Calculated properties

## Ba1 O5 Pd1 Y2 (P4/mbm, no. 127), n-type carriers
HSE06 + SOC results
S at carrier concentration 1e+18 cm⁻³ and T = 300 K: -739 uV/K
S at carrier concentration 1e+19 cm⁻³ and T = 300 K: -540 uV/K
S at carrier concentration 1e+20 cm⁻³ and T = 300 K: -343 uV/K
S at carrier concentration 1e+21 cm⁻³ and T = 300 K: -151 uV/K

## dibarium magnesium disilicate (C2/c, no. 15)
DFT (r2SCAN) results
high-frequency dielectric constant ε∞: 2.88
ionic dielectric constant ε_ion: 5.96
real part of the refractive index: 1.70
optical birefringence: 0.028
sub-gap reflectivity R: 0.067
electronic part of the polarisability (αel): 16.5 Å³ per formula unit

## In2 Ni3 Sn1 (P6/mmm, no. 191)
PBEsol + SOC results
energy below which phonons contribute half of the electrical resistivity at 77 K: 15 meV

## H1 I1 O2 Pb2 (C2/m, no. 12), p-type conduction
r²SCAN + SOC results
maximum PF/τ at room temperature: 17 ×10¹⁰ W/(m K² s)
maximum PF/τ at 600 K: 32 ×10¹⁰ W/(m K² s)
maximum PF/τ at 900 K: 40 ×10¹⁰ W/(m K² s)

## As1 Ge1 P1 Si1 (P3m1, no. 156), at 300 K
r²SCAN+rVV10 results
heat-carrier mean free path (median): 200 nm
median heat-carrier speed: 2.9 km s⁻¹
median relaxation time τ of the heat carriers: 70 ps

## B2 Ba2 Ni1 O6 (C2/m, no. 12)
r²SCAN+U results
vibrational Helmholtz energy A_vib at 50 K: 82 meV atom⁻¹
vibrational Helmholtz energy A_vib at 100 K: 81 meV atom⁻¹
vibrational Helmholtz energy A_vib at 200 K: 70 meV atom⁻¹
vibrational Helmholtz energy A_vib at 298 K: 53 meV atom⁻¹
vibrational Helmholtz energy A_vib at 600 K: -34 meV atom⁻¹
vibrational Helmholtz energy A_vib at 1000 K: -201 meV atom⁻¹

## Hf1 N8 Ti7 (Fm-3m, no. 225)
PBEsol + SOC results
ħΩ_p: 7.1 eV
Fermi-surface rms of the electron group velocity: 0.68 ×10⁶ m/s
logarithmic moment ωln of the Eliashberg function: 34 meV
Allen–Dynes root-mean-square phonon frequency ω2: 42 meV
EPC constant λ × second moment of the phonon energy ⟨ω²⟩: 1200 meV²
median phonon energy weighted by α²F(ω)/ω: 30 meV

## InAlS2 (C2/m)
r²SCAN+rVV10 results
average vibrational frequency of the indium atoms: 82 cm-1
average vibrational frequency of the aluminum atoms: 338 cm-1
average vibrational frequency of the sulfur atoms: 249 cm-1

## Rb2Ti(IO3)6 (R-3), at 600 K
DFT (r2SCAN) results
upper cut-off frequency enclosing 50% of the integrated spectral thermal conductivity κ(ω): 35 cm-1
upper cut-off frequency enclosing 90% of the integrated spectral thermal conductivity κ(ω): 295 cm-1

## Cr1 O5 P1 (Pnma, no. 62)
r²SCAN+U results
constant-volume specific heat capacity at 298 K: 0.684 J g⁻¹ K⁻¹

## Fe1 Ga1 Mn2 O6 (P1, no. 1), at 300 K
r²SCAN+U results
frequency ω at which the normalized cumulative κL of 100 nm grains reaches 50%: 105 cm-1
frequency ω at which the normalized cumulative κL of 100 nm grains reaches 90%: 265 cm-1

## Ag6 Al1 F12 (R-3, no. 148)
DFT (r2SCAN) results
volume per atom: 14 A^3/atom

## Ca2 La1 Nb1 O6 (R3, no. 146)
DFT (r2SCAN) results
high-frequency dielectric constant ε∞: 4.15
ionic dielectric constant ε_ion: 17.0
real part of the refractive index: 2.04
optical birefringence: 0.050
sub-gap reflectivity R: 0.117
electronic part of the polarisability (αel): 17.6 Å³ per formula unit

## Ba1 Ca2 S4 Zn1 (Cmcm, no. 63)
DFT (r2SCAN) results
remark: has imaginary modes; without LO-TO splitting
highest optical phonon frequency at Γ: 363 cm-1

## Al3 As2 Cu1 Se2 (P-4m2, no. 115), at 300 K
DFT (r2SCAN) results
heat-carrier mean free path (median): 83 nm
median heat-carrier speed: 2.5 km s⁻¹
median relaxation time τ of the heat carriers: 32 ps

## S8 V7 (P-1, no. 2), at 300 K
DFT (r2SCAN) results
lattice thermal conductivity along the a axis within a single 100 nm grain: 4.7 W m-1 K-1
lattice contribution to the thermal conductivity along b within one grain of size 100 nm: 4.6 W m-1 K-1
c-axis lattice thermal conductivity of a single 100 nm grain: 6.0 W m-1 K-1